Simulation summary

Crystal	Space group	Case	Method	Remark	Result
fluorinated α-Al2O3(0001), with 10.2 F per nm²	-	reaction Al* + F* + CH3COOH(g) → Al(CH3COO)* + HF(g) at a top Al atom (originally bonded to 3 F and 3 O), in a rebuilt form of the surface, 1.37 nm² cell	r2SCAN+rVV10	not checked against measurements; the surface has many rebuilt forms, and lower ones may exist	ΔE of ligand uptake -1.36 eV
H-terminated InN(0001) apart from the reaction site	-	reaction OH* + H* → H2O(g) (recombinative desorption) at two neighbouring top atoms (In-OH and In-H), H coverage of 3/4 monolayer, surface supercell of 1.30 nm²	transition-state theory on r2SCAN+rVV10	this method missed its lab check on barriers; the products lie above the transition state; the surface rearranged as it relaxed	log10 k (k in s⁻¹) at 400 °C 4.5; log10 k (k in s⁻¹) at 550 °C 6.2; log10 k (k in s⁻¹) at 700 °C 7.4
α-cristobalite SiO2(101) with 4.9 single silanols per nm²	-	reaction O-Zr(NMe2)2(OH)* + H2O → O-Zr(NMe2)(OH)2* + HNMe2 (co-reactant's ligand exchange; following O-H* + Zr(NMe2)4 → O-Zr(NMe2)3* + HNMe2 and then O-Zr(NMe2)3* + H2O → O-Zr(NMe2)2(OH)* + HNMe2; the grafted Zr is bonded to one O and one OH of the surface), 1.63 nm² cell	transition-state theory on HSE06-D3(BJ)//r2SCAN+rVV10	r2SCAN+rVV10 missed its lab check on barriers; a barrierless path may exist; a lower path may exist	lg(r/s⁻¹) per vacant site for reaction from the gas phase at 300 °C and 1 Torr 4.8; lg(r/s⁻¹) per vacant site for reaction from the gas phase at 400 °C and 1 Torr 4.4; common logarithm of the rate coefficient in s⁻¹ for reaction from the adsorbed state at T = 100 °C 8.6; common logarithm of the rate coefficient in s⁻¹ for reaction from the adsorbed state at T = 200 °C 9.5; common logarithm of the rate coefficient in s⁻¹ for reaction from the adsorbed state at T = 300 °C 10.1; common logarithm of the rate coefficient in s⁻¹ for reaction from the adsorbed state at T = 400 °C 10.5
amorphous In-Zn oxide (In:Zn = 1:2)	-	In atom (bonded to 5 O and 1 H; to 5 O without the defect; 2.17 Å from the defect) at interstitial H (charge -1; as H on metal; nearest metals Zn at 1.6 Å, Zn at 1.9 Å, In at 2.2 Å, Zn at 3.0 Å and In at 3.4 Å)	r2SCAN	such values missed their lab check, which had only other elements; a learned potential made the glass; usually not the lowest form at this charge	¹¹⁵In NMR quadrupolar coupling parameter C_Q 142 MHz; asymmetry parameter of the nuclear quadrupole interaction 0.36
Al–Gd co-doped polar o-phase HfO2 (Pca2_1) with Al on 6.25% and Gd on 6.25% of cation sites, compensated by vacancies on 3.12% of O sites	-	fully relaxed Hf28Al2Gd2O62 supercell, one special quasi-random structure	HSE06	not checked against measurements; the polar phase is strongly distorted	unit-cell parameter a 5.224 angstrom; unit-cell parameter b 5.069 angstrom; c lattice parameter 5.073 angstrom
gas-phase oxygen transfer Rh(MeCp) + N2O → RhO(MeCp) + N2	-	-	ωB97M-V//ωB97X-D3(BJ)	this method missed its lab check on activation energies; spin-contaminated; part of the path wasn't followed, so the barrier may be higher; a far lower saddle may exist	Δ‡H at 298 K referenced to the separated reactants (singlet reaction path) 17.6 kJ mol⁻¹
beta-gallium oxide	C2/m	nearest-neighbor Li_i–Zn_Ga pair, minimum-energy configuration at every charge state	DD-r2SCAN	the supercell may bias an open shell's anisotropy; not checked against measurements	strain derivative of the defect formation energy, dE_f/dε, for biaxial tension in the (001) plane, q = +1, E_F at the VBM -246 meV/%; first derivative of the defect formation energy with respect to tensile strain, [100] uniaxial stress, q = +1, Fermi level pinned at the top of the valence band -145 meV/%
clean Cu2O(111)	-	surface Cu atom (bonded to O, and to N of the adsorbate; 0.5 Å below the adsorbate-free surface's top heavy atom) beside intact adsorbed pyridine, θ = 0.81 nm⁻²	HSE06 ΔSCF on r2SCAN+rVV10 geometries	its lab check passed, but had no case like this; another termination may be more stable; the surface is metastable, as it has a lower form; includes a rearrangement of the slab; less sure for a transition metal in a compound	copper 2p3/2 core-electron binding energy shift (ΔCEBE) from the same level in the substrate 0.52 eV
hexagonal lanthanum oxide	P-3m1	nearest-neighbor Zr_La–Al_La pair, charge -1, atom: Zr with 5 O at 2.06 to 2.38 Å and 1 Al at 3.17 Å, part of the defect	HSE06 ΔSCF on r2SCAN geometries	such values missed their lab check, which had only other elements	ΔE_B(Zr 3d) relative to Zr_La (q = +1) -2.17 eV
amorphous SiO2 with an amorphous Al2O3 overlayer	-	Al atom (bonded to 5 O at 1.74 to 1.90 Å; 2.5 Å from the defect's centre; 4.8 Å into the amorphous Al2O3 from the interface) at an O vacancy (charge +2; 3.7 Å into the amorphous Al2O3 from the interface) in a stack	r2SCAN ΔSCF on HSE06 geometries	atoms' shifts narrowly missed their lab check; one small model of the interface; includes a wider rearrangement of the stack; the frozen core made Al's shifts 12% off in test molecules	Al 2p binding energy shift with respect to the same atom without the defect 1.78 eV
hydroxylated monoclinic HfO2 (-111) facet with 2.3 terminal OH and 2.3 μ-OH groups per nm²	-	surface O atom (bonded to 2 H and Hf; donating an H bond to O; 0.2 Å above the adsorbate-free surface's top heavy atom) beside intact adsorbed Cr(CO)6, θ = 0.76 nm⁻²	HSE06 ΔSCF on r2SCAN+rVV10 geometries	its lab check passed, but had no case like this; a bond of the surface opens	BE(O 1s) relative to E_vac of the surface prior to adsorption (single-line experimental calibration) 539.55 eV; oxygen 1s core-electron binding energy shift (ΔCEBE) from the same level in the substrate 4.35 eV
zirconium nitride (ZrN)	Fm-3m	hafnium on a zirconium site at a coherent twin boundary on (111) passing through the cation plane	r2SCAN	-	Bader charge of Hf at the site nearest the fault plane 1.85 e; d_NN(Hf), site closest to fault plane 2.315 angstrom; Bader charge of Hf far from the fault 2.15 e; nearest-neighbor distance of Hf far from the fault 2.247 angstrom; relaxation volume at a bulk-like site far from the fault plane -1.0 Å3
reaction Me-amd* → CH3NC(CH3)NCH2* + H* on Al-terminated Ni2Al3(10-11)	-	Me-amd: N,N'-dimethylacetamidinate	RPBE//rev-vdW-DF2	-	E_TS − E_IS, with the adsorbed reactant as initial state 1.68 eV
bixbyite In2O3	Ia-3	Al on In's site next to Mg on In's site, charge 0, spin 1/2, on the In site with 6 O at a mean 2.18 Å and the In site with 6 O at a mean 2.19 Å, about C1 symmetry, nucleus: In with 6 O at 2.12 to 2.26 Å, 2.26 Å from the atom with the most spin	DD-PBE0 on HSE06 geometries	a lower, rearranged state exists	NQCC of ¹¹⁵In -170 MHz; spin density integrated over the atom's Voronoi cell -0.007 electrons
monoclinic zirconia	P21/c	Rh_Zr center, charge -2, spin 1/2, about C1 symmetry, nucleus: O with 2 Zr at 2.00 to 2.11 Å and 1 Rh at 2.15 Å, 2.15 Å from the atom with the most spin	HSE06	this charge is never the stable one	atomic p spin population ρ_p (PAW sphere) 0.009 electrons
reaction Ru(C6H6)(chd)* → Ru(cyclo[CH2CHCHCHCHCH])(C6H6)* + H* on Ru(10-15) precovered with 5.9 CO per nm²	-	1.69 nm² cell, chd: 1,3-cyclohexadiene	harmonic transition-state theory on rev-vdW-DF2	this method missed its lab check on clean surfaces' barriers; any barrier to entering the layer is left out; may be too fast, as any rise to the separated fragments isn't counted	log10 γ (reaction probability per gas-phase collision with the surface, no blocking by the layer, 300 °C) 0.0
O diffusing along the Al(111)/TiN(111) CSL interface (Ti termination)	-	coincidence-site match of 13:12 surface cells, θ = 16.1°, TiN strain -1.7%, -1.7%	PBEsol	the same calculation in r2SCAN missed its lab check; an idealized interface	solute segregation energy from the preferred site in bulk aluminum (negative for binding) -0.43 eV
AlN(10-10) slab with a single H adsorbed on every top-layer N and a single NH2 on every top-layer Al	-	band of the symmetric Hf-N stretch of NH2 bonded to Hf (one mode per cell) at the reacting site after the step N-H* + N-Hf(NH2)3* → (N)2Hf(NH2)2* + NH3 (earlier: HfCl4 binds at N-H and loses Cl as HCl, then NH3 replaces the grafted group's Cl with NH2, releasing HCl (three times)), 0.9 nm² surface cell	rev-vdW-DF2	the product may have lower forms; less sure, as it couples to atoms that were held	harmonic frequency 561 1/cm
bare bixbyite Y2O3(111)	-	reaction YCl3(PMe3)* + PMe3(g) → YCl3(PMe3)2* at a top Y atom (originally bonded to 5 O), 1.94 nm² cell	ωB97M-V//r2SCAN+rVV10	not checked against measurements; a state may be metastable	ΔE of ligand uptake -0.70 eV
Cl transfer to the surface (SiHCl3* → SiHCl2* + Cl*) on the Si-terminated (112) slab of tetragonal MoSi2 with a preadsorbed I layer of 5.6 atoms nm⁻²	-	supercell area of 1.24 nm²	harmonic transition-state theory on optB88-vdW//rev-vdW-DF2	the same calculation in rev-vdW-DF2 missed its lab check on clean surfaces' barriers; the surface itself rearranges; the layer rearranges into a higher form than its reference, and a lower one may exist; the barrier may be too high, as the path starts above the reactants' lowest state; the search may have missed a lower arrangement of the layer	300 °C reverse rate constant per site at unit coverages, log10(k/s⁻¹) 2.9
one Re atom on a free-standing h-BN sheet, one layer thick, with a 21.8° grain boundary built from 5-7 dislocation cores with N-N bonds	-	-	rev-vdW-DF2 on r2SCAN+rVV10 geometries	the same calculation in r2SCAN+rVV10 missed its lab check; the saddle is unconfirmed	saddle-point energy for permeation relative to the free atom 0.59 eV; relative energy of the pass-through transition state (zero: adatom on pristine sheet) 0.77 eV
substitutional Sn on the W sublattice at the (211) twin boundary in C11b WSi2	-	A = 0.85 nm² per solute	r2SCAN	not checked against measurements	minimum segregation energy over all sites, relative to a substitutional site in bulk WSi2 (negative if bound) -2.44 eV
the reaction Al(CH3CH(CH2)CH3)(EtCp)* → Al(CH3CH(CH2)CH3)* + (EtCp)* on Al-terminated NiAl(100)	-	-	harmonic transition-state theory on RPBE//rev-vdW-DF2	an adsorbate's ring lies on the surface, and has nearly left its metal; no saddle, as the path falls straight to the products	log₁₀ of the forward rate constant k_f (s⁻¹) at 200 °C 12.0; log₁₀ of the forward rate constant k_f (s⁻¹) at 300 °C 12.2; log₁₀ of the forward rate constant k_f (s⁻¹) at 400 °C 12.4
rhodium aluminide (RhAl)	Pm-3m	indium diffusion via vacancies, substitutional on the Al site, paired with an Al vacancy, chemical potentials limited by the elemental phases or spontaneous vacancy formation, competing compounds neglected	r2SCAN	this method missed its lab check; diffusion in real samples may be far faster	E_a for diffusion, equilibrium c_v, Rh-rich 2.08 eV; E_a for diffusion, equilibrium c_v, Al-rich 3.87 eV